## amorphous InGaZnO₄ generated with a cooling rate of 270 K/ps, Ga atom (bonded to 4 O; 2.37 Å from the defect) at interstitial H (charge -1; as a hydroxyl; nearest metals Ga at 2.4 Å, In at 2.6 Å, In at 2.6 Å, Zn at 3.0 Å and Ga at 3.2 Å)
LAK on r2SCAN geometries results
remark: such values missed their lab check; a learned potential made the glass; it may ionize in a larger cell; metals trap two of the electrons, and in HSE06 such forms are almost never as stable as charge +1; includes a lasting rearrangement of the glass
C_Q(⁷¹Ga): 18.2 MHz

## a-InGaO (In:Ga = 3:1), Ga atom (bonded to 4 O; 3.35 Å from the defect) at an O vacancy holding one H (charge +1; as H on metal; the missing O was bonded to 2 In and 2 Ga; nearest metals Ga at 2.0 Å, In at 2.1 Å, Ga at 2.3 Å, In at 2.7 Å and Ga at 3.3 Å)
LAK on r2SCAN geometries results
remark: such values missed their lab check; a learned potential made the glass; the sign means little, as η is near 1
C_Q(⁷¹Ga): -11.9 MHz

## amorphous In-Ga-Zn oxide (In:Ga:Zn = 1:3:6), Ga atom (bonded to 4 O; 3.99 Å from the defect) at interstitial H (charge +1; as a hydroxyl; nearest metals Zn at 2.5 Å, Zn at 2.5 Å, Zn at 2.5 Å, In at 2.6 Å and Zn at 3.1 Å)
DFT-r2SCAN results
remark: such values missed their lab check; a learned potential made the glass; the sign means little, as η is near 1
C_Q(⁷¹Ga): -18.1 MHz
electric-field-gradient (EFG) asymmetry η: 0.93

## Ga₂O₃ in the amorphous phase, Ga atom (bonded to 5 O; to 4 O without the defect; 3.42 Å from the defect) at an O vacancy (charge 0; the missing O was bonded to 3 Ga; nearest metals Ga at 1.2 Å, Ga at 1.9 Å, Ga at 2.5 Å, Ga at 3.3 Å and Ga at 3.4 Å)
HSE06 on r2SCAN geometries results
remark: such values missed their lab check; a learned potential made the glass; includes a lasting rearrangement of the glass
C_Q(⁷¹Ga): -26.1 MHz

## a-GaZnO (Ga:Zn = 5:1), Ga atom (neighbours O at 1.85, 1.88, 1.89, 1.93 and 2.26 Å; nearest metal Ga at 3.08 Å; 3.48 Å from the defect) at interstitial H (charge +1; as a hydroxyl; nearest metals Ga at 2.3 Å, Ga at 2.4 Å, Zn at 2.4 Å, Ga at 2.7 Å and Ga at 2.8 Å)
LAK on r2SCAN geometries results
remark: such values missed their lab check; a learned potential made the glass; the sign means little, as η is near 1
C_Q(⁷¹Ga): 10.2 MHz
electric-field-gradient (EFG) asymmetry η: 0.97

## amorphous In-Ga-Zn oxide (In:Ga:Zn = 1:4:1), Ga atom (bonded to 5 O at 1.87 to 2.02 Å), defect-free, quenched sample 2
LAK on r2SCAN geometries results
remark: such values missed their lab check; a learned potential made the glass
C_Q(⁷¹Ga): -16.9 MHz

## amorphous In-Ga-Zn oxide (In:Ga:Zn = 2:1:3), Ga atom (bonded to 5 O; to 4 O without the defect; 3.83 Å from the defect) at an O vacancy holding one H (charge -1; as H on metal; the missing O was bonded to 2 In and 2 Zn; nearest metals Zn at 1.9 Å, In at 1.9 Å, Zn at 2.3 Å, In at 2.6 Å and Zn at 3.7 Å)
DFT-r2SCAN results
remark: such values missed their lab check; a learned potential made the glass; it may ionize in a larger cell; metals trap two of the electrons, and in HSE06 such forms are almost never as stable as charge +1; the sign means little, as η is near 1
C_Q(⁷¹Ga): -9.2 MHz
electric-field-gradient (EFG) asymmetry η: 0.91

## a-In–Ga–Zn–O with cation ratio In:Ga:Zn = 2:2:1, Ga atom (bonded to 4 O; 2.82 Å from the defect) at interstitial H (charge -1; as a hydroxyl; nearest metals Zn at 2.5 Å, Ga at 2.5 Å, In at 2.7 Å, Ga at 2.8 Å and Ga at 2.8 Å)
DFT-r2SCAN results
remark: such values missed their lab check; a learned potential made the glass; metals trap two of the electrons, and in HSE06 such forms are almost never as stable as charge +1
C_Q(⁷¹Ga): 20.6 MHz
electric-field-gradient (EFG) asymmetry η: 0.35

## a-GaZnO (Ga:Zn = 1:1), Ga atom (bonded to 4 O; 3.15 Å from the defect) at an O vacancy (charge +2; the missing O was bonded to 1 Ga and 3 Zn; nearest metals Zn at 2.0 Å, Zn at 2.3 Å, Zn at 2.5 Å, Ga at 3.2 Å and Ga at 3.2 Å)
DFT-r2SCAN results
remark: such values missed their lab check; a learned potential made the glass; includes a lasting rearrangement of the glass; the sign means little, as η is near 1
C_Q(⁷¹Ga): 17.5 MHz
electric-field-gradient (EFG) asymmetry η: 0.93

## a-InGaO (In:Ga = 1:1), Ga atom (bonded to 4 O; 3.34 Å from the defect) at interstitial H (charge -1; as a hydroxyl; nearest metals In at 2.6 Å, In at 2.7 Å, Ga at 2.8 Å, In at 2.8 Å and In at 3.0 Å)
HSE06 on r2SCAN geometries results
remark: such values missed their lab check; a learned potential made the glass; the structure isn't a minimum in HSE06; metals trap two of the electrons, and in HSE06 such forms are almost never as stable as charge +1; includes a lasting rearrangement of the glass; the sign means little, as η is near 1
C_Q(⁷¹Ga): -16.2 MHz

## a-GaZnO (Ga:Zn = 2:1), Ga atom (bonded to 4 O and 1 H; to 4 O without the defect; 1.78 Å from the defect) at an O vacancy holding two H (charge +2; as one H on metal and a hydroxyl; the missing O was bonded to 3 Ga; nearest metals Ga at 1.6 Å, Ga at 2.0 Å, Ga at 2.7 Å, Ga at 3.4 Å and Ga at 3.4 Å)
LAK on r2SCAN geometries results
remark: such values missed their lab check; a learned potential made the glass; includes a lasting rearrangement of the glass
C_Q(⁷¹Ga): 23.8 MHz

## a-InGaO (In:Ga = 1:5), Ga atom (bonded to 4 O; 2.77 Å from the defect) at interstitial H (charge +1; as a hydroxyl; nearest metals Ga at 2.5 Å, Ga at 2.5 Å, Ga at 2.7 Å, Ga at 2.8 Å and Ga at 3.1 Å)
LAK on r2SCAN geometries results
remark: such values missed their lab check; a learned potential made the glass
C_Q(⁷¹Ga): -14.3 MHz